SiH3(NiPr2) adsorbed on bare Cu(111), coverage 1.14 per nm², intact | r2SCAN+rVV10 (remark: at best metastable, as a reacted form is lower in r2SCAN+rVV10) | shortest bond length between an Si atom of the adsorbate and an Cu atom of the surface 2.34 Å | shortest bond length between an H atom of the adsorbate and an Cu atom of the surface 1.61 Å | maximum adsorption-induced Si–H bond length change 0.181 Å | maximum adsorption-induced Si–N bond length change 0.028 Å | maximum adsorption-induced C–N bond length change 0.015 Å